[RPBE//r2SCAN+rVV10] amorphous Ta2O5 with 4.7 OH per nm², etch step *Ta + *OH + HI(g) → *Ta-I + H2O(g) (HI turning OH into H2O), at a site with one Ta that starts bonded to O at 1.86, O at 1.90, O at 1.93, O at 1.97, O at 2.16 and O at 2.17 Å, 1.27 nm² cell (remark: not checked against measurements; one patch of a glass that a learned potential made; the surface is metastable, as it has a lower form): E_ads of the reactant (negative if bound) = 0.07 eV, E_rxn (non-interacting products minus non-interacting reactants) = -0.19 eV, ΔE_rxn (separated reactants → separated products, best site found) = -0.37 eV, E(adsorbed products) − E(separated reactants) = -0.05 eV
[LAK on r2SCAN geometries] amorphous Ga-Zn oxide (Ga:Zn = 2:1), O atom (bonded to 2 Ga and 1 Zn; 2.81 Å from the defect) at an O vacancy with one H 3.0 Å away (charge -1; as H on metal; the missing O was bonded to 2 Ga and 2 Zn; the metals nearest to the vacant site are Ga at 1.1 Å, Ga at 1.7 Å, Zn at 2.5 Å, Ga at 3.2 Å and Zn at 3.4 Å) (remark: such values missed their lab check; a learned potential made the glass; metals trap two of the electrons; includes a lasting rearrangement of the glass): nuclear quadrupole coupling constant C_Q of ¹⁷O = 4.78 MHz
[LAK on r2SCAN geometries] amorphous 2:3:1 indium-gallium-zinc oxide, O atom (bonded to 1 In, 1 Ga and 1 Zn; 3.65 Å from the defect) at interstitial H (charge +1; as a hydroxyl; nearest metals Zn at 2.5 Å, In at 2.7 Å, Zn at 2.7 Å, In at 2.8 Å and Ga at 3.1 Å) (remark: such values missed their lab check; a learned potential made the glass; includes a lasting rearrangement of the glass): nuclear quadrupole coupling constant C_Q of ¹⁷O = 4.24 MHz
[B3LYP-D4/C-PCM] the second intermediate in the aqueous cleavage of the Ga-As bond of Ga(OH)2(H2O)-AsH2 (a cluster model of GaAs) by HF, 4 further explicit waters, etchant at 1 mol/L, a path on which the metal first binds the new group; at this point: with the bond whole and a new group other than water on the metal: Ga–As(leaving group) distance = 2.786 Å, Ga–F bond distance (new bond) = 1.836 Å, angle of the new bond relative to the bond to the leaving group = 86 deg
[r2SCAN+rVV10//rev-vdW-DF2] the reaction SiF3* → SiF2* + F* on Ir(100) (remark: not checked against measurements): reaction energy at infinite separation of the adsorbed species = 0.69 eV
[DFT (PBEsol)] Ca5Hf4O13 member of the Ruddlesden-Popper homologous series, at zero stress (remark: not checked against measurements): formation energy with respect to 4 perovskite CaHfO3 + 1 rock-salt CaO = 214.3 meV per formula unit
[r2SCAN+rVV10//rev-vdW-DF2] (CH3)2NNH2 adsorbed on Rh(111) precovered with 1.9 (Cp) per nm², 1.57 nm² cell (remark: the same calculation in rev-vdW-DF2 missed its lab check on clean surfaces; the slab's lower magnetic state isn't used; the clean surface's cell may differ in width): change in adsorption energy relative to the clean surface (positive = weaker binding) = 0.50 eV
[r2SCAN meta-GGA] cubic OsAl (space group Pm-3m), Pd diffusion by exchange with a vacancy, occupying the Os lattice site, associated with a missing Os atom (remark: not checked against measurements; an upper bound; activation energies built on it missed their lab check): migration barrier in all three dimensions = 3.06 eV, highest transition-state energy among the impurity hops, referenced to the ground-state impurity–vacancy complex = 2.18 eV
[ωB97X-D3(BJ)] gaseous Mo(CO)5(thf)⁺, doublet, cation of: pentacarbonyl(tetrahydrofuran)molybdenum: center-to-ligand d_min(Mo–C) = 2.058 Å, center-to-ligand d_max(Mo–C) = 2.104 Å, molybdenum–oxygen distance (centre to ligand) = 2.161 Å, minimum bond angle θ(C–Mo–C) = 85 deg, ∠(C–Mo–C)_max = 179 deg, smallest C–Mo–O valence angle = 91 deg
[LAK on r2SCAN geometries] amorphous In-Ga oxide (In:Ga = 1:2), O atom (bonded to 1 In and 2 Ga; 3.44 Å from the defect) at an O vacancy (charge 0; the missing O was bonded to 3 In and 1 Ga; nearest metals Ga at 1.8 Å, In at 2.0 Å, In at 2.0 Å, In at 2.8 Å and In at 3.6 Å) (remark: such values missed their lab check; a learned potential made the glass): nuclear quadrupole coupling constant C_Q of ¹⁷O = 4.17 MHz
[BEEF-vdW on rev-vdW-DF2 geometries] Pt(111) (clean surface), ordered monolayer of the phosphonic acid C11H25O3P (R-PO(OH)2 → RPO3H* + ½ H2, R = undecyl) (remark: not checked against measurements; a small difference, which magnifies errors; at one density or more, includes a rearrangement of the surface): reaction energy ΔEr per molecule inserted into the monolayer (from 4.28 to 5.00 molecules/nm², negative if downhill) = 0.7 eV
[PBEsol + Kubo-Greenwood] cubic aluminum (space group Fm-3m), randomly placed Re atoms on Al sites, concentration of 2.9 per 100 host sites, no thermal vibrations, isotropic average: ρ_res = 19.4 uOhm cm, specific residual resistivity of the defects ρ0/c = 6.7 μΩ cm per % of sites
[r2SCAN meta-GGA] HfO2, tetragonal, S.G. P42/nmc, 6.25% of cation sites occupied by Sn, in-plane cell vectors of the polar phase's (001) plane scaled by 0% biaxial strain, own orientation of lowest energy, one special quasi-random Hf30Sn2O64 cell (remark: the same calculation in r2SCAN+rVV10 missed its lab check; the tetragonal cell is distorted, and is tetragonal only on average): ΔE vs. polar Pca21 film = 67.1 meV per formula unit
[r2SCAN-D4//ωB97X-D3(BJ)] gas-phase reaction of Ir(hfac)(CO)2 with HCl to give IrH(hfac)Cl(CO)2, hfac: hexafluoroacetylacetonate (remark: the same calculation in ωB97M-V missed its lab check on transition metals' reaction enthalpies): enthalpy change of the reaction at 298 K = -50.2 kJ/mol
[PW6B95-D3(BJ)//ωB97X-D3(BJ)] gas-phase formation of AlH3 and SiH3F from AlH2F and SiH4 via ligand exchange (remark: not checked against measurements; the saddle lies below the separated products): activation enthalpy ΔH‡ at 298 K for the singlet pathway from isolated reactants = 44.4 kJ/mol
[CCSD(T)//ωB97X-D3(BJ)] reaction of HfF3I with HI to form HfF2I2 and HF in the gas phase (remark: the same calculation in ωB97M-V missed its lab check on transition metals' reaction enthalpies): enthalpy change of the reaction at 298 K = 34.5 kJ/mol